Computed values

Within rev-vdW-DF2, the band of the antisymmetric Si-N stretch of N bonded to Hf and two Si (one mode per cell) at the reacting site after the step N-HfCl3* + N2H4 → N-HfCl2(NHNH2)* + HCl (earlier: HfCl4 binds at N-H and loses Cl as HCl) on (0001) surface of β-Si3N4 bearing 6.0 NH2 and 6.0 NH per square nanometer (cell covering 1.5 square nanometres) (remark: such values missed their lab check in r2SCAN+rVV10; the product may have lower forms) is found to have a ν̃_harm of 1024 cm⁻¹.
The reaction CH2* → CH* + H* (decomposition of an adsorbed fragment; the group's H moves to a surface Ge atom that is bonded to its site) bridging neighbouring atoms of two dimers in one row (Ge and Ge) on Ge(001) 2×1 surface without co-adsorbates (cell cross-section 2.56 nm² parallel to the surface) was studied in transition-state theory on r²SCAN+rVV10 (remark: this method missed its lab check on barriers; the surface rearranged as it relaxed), where its log10(k/s⁻¹) at 300 °C equals -9.4, its log10(k/s⁻¹) at 400 °C equals -6.0 and its log10(k/s⁻¹) at 500 °C equals -3.5.